Simulation summary

DD-r2SCAN gives a magnesium-on-silicon substitution complexed with a magnesium-on-silicon substitution in 4H-silicon carbide (Si(k) and Si(k) sites, total magnetization 2 μ_B (q = -2) and 1 μ_B (q = -3)) (remark: the spin is unsure; the pair isn't bound at some charges; such values missed their lab check) a lattice relaxation energy in charge state -2, starting from the relaxed structure of charge state -3 of 0.27 eV, a Huang–Rhys factor for lattice relaxation after the charge-state change -3 → -2, evaluated in charge state -2 of 3.7, an effective vibrational energy ħΩ of the charge -2 state along the -2/-3 configuration coordinate of 60 meV, a lattice relaxation energy in charge state -3, starting from the relaxed structure of charge state -2 of 0.40 eV, a Huang–Rhys factor for lattice relaxation after the charge-state change -2 → -3, evaluated in charge state -3 of 5.3 and an effective vibrational energy ħΩ of the charge -3 state along the -2/-3 configuration coordinate of 69 meV. DD-r2SCAN gives Sr on Hf's site next to interstitial Li in monoclinic HfO2 (P21/c) (net spin 1 μB at charge 0 and 0 μB at charge -1, in a metastable form at charge -1) (remark: one charge is never the lowest (negative U); from an extrapolated curve; such values missed their lab check) a lattice relaxation energy in charge state 0, starting from the relaxed structure of charge state -1 of 1.42 eV and a Huang–Rhys factor for lattice relaxation after the charge-state change -1 → 0, evaluated in charge state 0 of 53. HISS predicts that a nitrogen-on-oxygen substitution complexed with an oxygen vacancy defect in α-alumina (R-3c) (total magnetic moment 1 μB for q = +2 and 0 μB for q = +1, metastable configuration at q = +2) (remark: such values missed their lab check) has a lattice relaxation energy in charge state +2, starting from the relaxed structure of charge state +1 of 1.62 eV, a Huang–Rhys factor for lattice relaxation after the charge-state change +1 → +2, evaluated in charge state +2 of 24, an effective vibrational energy ħΩ of the charge +2 state along the +2/+1 configuration coordinate of 59 meV, a lattice relaxation energy in charge state +1, starting from the relaxed structure of charge state +2 of 1.68 eV, a Huang–Rhys factor for lattice relaxation after the charge-state change +2 → +1, evaluated in charge state +1 of 24 and an effective vibrational energy ħΩ of the charge +1 state along the +2/+1 configuration coordinate of 64 meV. HISS predicts that a carbon-on-aluminum substitution in aluminum nitride (total spin moment of 1 μB in the +2 charge state and 0 μB in the +1 charge state) (remark: from an extrapolated curve; such values missed their lab check) has a lattice relaxation energy in charge state +2, starting from the relaxed structure of charge state +1 of 2.95 eV. HISS gives a magnesium-on-gallium substitution complexed with hydrogen at an interstitial site in gallium arsenide (total magnetic moment 1 μB for q = -1 and 0 μB for q = -2, metastable configuration at q = -1) (remark: one charge is never the lowest (negative U); the pair isn't bound at some charges; from an extrapolated curve; such values missed their lab check) a lattice relaxation energy in charge state -1, starting from the relaxed structure of charge state -2 of 0.20 eV and a Huang–Rhys factor for lattice relaxation after the charge-state change -2 → -1, evaluated in charge state -1 of 16. DFT (r2SCAN) gives antimony on a lattice site complexed with tellurium on a lattice site in silicon (total spin moment of 1 μB in the +2 charge state and 0 μB in the +1 charge state) (remark: it has rearranged away from the named sites; the pair isn't bound at some charges; from an extrapolated curve; such values missed their lab check) a lattice relaxation energy in charge state +2, starting from the relaxed structure of charge state +1 of 0.48 eV. DD-r2SCAN gives a calcium-on-gallium substitution complexed with an oxygen vacancy defect in monoclinic gallium oxide (Ga site: 4-fold O coordination, mean distance 1.84 Å, O site: 3-fold Ga coordination, mean distance 1.91 Å, net moment 1 μB (q = +2) and 0 μB (q = +1), metastable geometry for q = +1) (remark: such values missed their lab check) a lattice relaxation energy in charge state +2, starting from the relaxed structure of charge state +1 of 1.33 eV, a Huang–Rhys factor for lattice relaxation after the charge-state change +1 → +2, evaluated in charge state +2 of 37, an effective vibrational energy ħΩ of the charge +2 state along the +2/+1 configuration coordinate of 31 meV, a lattice relaxation energy in charge state +1, starting from the relaxed structure of charge state +2 of 1.51 eV, a Huang–Rhys factor for lattice relaxation after the charge-state change +2 → +1, evaluated in charge state +1 of 36 and an effective vibrational energy ħΩ of the charge +1 state along the +2/+1 configuration coordinate of 37 meV. DFT (r2SCAN) gives a boron-on-silicon substitution complexed with a nitrogen vacancy defect in β-silicon nitride (N site with 3 Si ligands, mean bond length 1.73 Å, net spin moment 1 μB when the charge is -1 and 0 μB when it is -2) (remark: one charge is never the lowest (negative U); the pair isn't bound at some charges; such values missed their lab check) a lattice relaxation energy in charge state -1, starting from the relaxed structure of charge state -2 of 1.84 eV and a lattice relaxation energy in charge state -2, starting from the relaxed structure of charge state -1 of 1.79 eV. DD-r2SCAN gives an antimony-on-hafnium substitution in ordered Hf0.5Zr0.5O2 (Pc) (total magnetic moment 1 μB for q = -2 and 0 μB for q = -3, metastable configuration at q = -3) (remark: one charge is never the lowest (negative U); the same atoms are lower as another defect; from an extrapolated curve; such values missed their lab check) a lattice relaxation energy in charge state -3, starting from the relaxed structure of charge state -2 of 1.50 eV and a Huang–Rhys factor for lattice relaxation after the charge-state change -2 → -3, evaluated in charge state -3 of 60.